Formula; Symmetry; System; Theory; Result
gallium aluminum nitride (Ga₁₅AlN₁₆); Im3̄m; -; r2SCANh; volume 9 Å³ per atom
NiTi₇C₁₆O₄₈(101) surface; P1̄; spin polarisation off; r2SCAN meta-GGA; surface energy 0.8 J/m²
intermetallic GdThBi₂; R3̄m; -; r2SCAN meta-GGA; "largest atomic moment 7.11 μB; magnetisation 0.00 T; size of the spin polarisation at Fermi level 0.00 %; lead of parallel spins over the best other order -5 meV per magnetic atom"
potassium gadolinium zinc telluride (KGdZnTe₃); Cmcm; -; HSE06 hybrid DFT; "computed least direct gap 2.17 eV; computed band gap with spin-orbit coupling 1.81 eV"
WC-type ZrSe; P-6m2; -; r2SCAN meta-GGA; "surface energy of the lowest termination of the easiest face 1.20 J/m²; work function of the lowest termination of the easiest face 3.99 eV"
Sr3GeO5; I4/mcm; -; r2SCAN meta-GGA; volume 15 Å³ per atom
strontium titanium oxide (Sr₄Ti₃O₁₀); I4/mmm; -; the Wannier-Mott model (on r2SCAN's masses and permittivity); "binding energy of the exciton by the Wannier-Mott model 0.198 eV; radius of the exciton by the Wannier-Mott model 7.2 Å"
niobium telluride (Nb₃Te₂); I4/mmm; -; r2SCAN+D4; "shear modulus 30 GPa; Young's modulus 77 GPa"
Pt4Sn5; P63/mmc; -; r2SCAN+rVV10; volume 21 Å³ per atom
TiCu3Zn; Cmcm; -; r2SCAN meta-GGA; "adsorption energy of H2O by r2SCAN -1.14 eV; adsorption energy of NH3 by r2SCAN -1.41 eV; adsorption energy of H2O less that of NH3 by r2SCAN 0.277 eV"
Sr2MgWO6; C2/m; -; r2SCAN meta-GGA; "density 6.43 g/cm³; energy above competing phases -48 meV/atom; cohesive energy 6.05 eV/atom"
intermetallic Co₂Ir; Cm; -; r2SCAN meta-GGA; formation energy 0.0 eV per atom
intermetallic Hf₅NiSn₃; P6₃/mcm; -; r2SCAN meta-GGA; net magnetic moment 0.0 μB per atom
barium zirconium titanium oxide (Ba₃ZrTi₂O₉); P6₃/mmc; (112̄0) slab; r2SCAN meta-GGA; surface energy 1.3 J/m²
In₁₅CuAg₁₆Te₂₄Se₈; P1; -; r2SCAN+rVV10; "shear modulus 11 GPa; Young's modulus 31 GPa"
β-arsenic tritelluride; R3̄m; -; r2SCAN+D4; step in the vacuum level across a free layer 0.00 eV